When the reaction O-H* + BCl3 + NH3 → O-BCl2* + NH3·HCl (first ligand exchange) on (101) face of α-cristobalite (SiO2) bearing 4.9 single silanols (≡Si–OH) per square nanometre (in-plane supercell area of 1.63 nm²) is calculated with r2SCAN+rVV10, the highest occupied level of the slab (before the step, relative to vacuum) is -8.31 eV and the lowest unoccupied level of the slab (before the step, relative to vacuum) is -1.59 eV.